DFT results

tetragonal ScPdAg (No. 107), using the ScAuAg cell parameters
functional: DFT-PBEsol
room-temperature resistivity: 16.6 uOhm cm

Fe3Ga2Al (P4/mmm)
functional: PBEsol+SOC
total magnetic moment per atom: 0.34 μ_B/atom

cubic lithium oxide (No. 225)
functional: BLYP
low-frequency dielectric constant: 7.9
experiment: static permittivity 6 (at 7-15 GHz, before irradiation, microwave cavity perturbation)

AgCuMgSiTe4 (I-4), on the lattice of AgCuCdSiTe4
functional: PET-OMat-S (machine-learned potential)
remark: without LO-TO splitting
maximum zone-center phonon frequency (no LO-TO splitting): 335 1/cm

tetragonal In2N (No. 141), using the Sc2N cell parameters
functional: PET-OMat-S (machine-learned potential)
lowest zone-center optical phonon frequency (negative if imaginary): -266.5 1/cm

orthorhombic ScAgAl (No. 38)
functional: DFT-r2SCAN
mass per unit volume: 5.294 g cm⁻³
average nearest-neighbour interatomic distance: 2.753 angstrom
unit-cell edge length a: 3.205 angstrom
lattice parameter b: 4.510 angstrom
c lattice constant: 7.805 angstrom
mean distance d_avg of the 10 nearest atoms from the Al site: 2.935 angstrom

2H-TaSe2 (P63/mmc), +3.38% shear strain between [1-100] and [0001]
functional: rVV10
remark: without LO-TO splitting
maximum zone-center phonon frequency (no LO-TO splitting): 250 1/cm

monoclinic Ra3SrCa2Se3Te3 (No. 8)
functional: DFT-r2SCAN
hole eff. mass (directional harmonic avg.): 0.494 m₀
maximum zone-centre vibrational frequency of the computational cell: 172.9 1/cm
mixing energy relative to RaSrSeTe and RaCaSeTe in the R3m structure: 3.742 meV/atom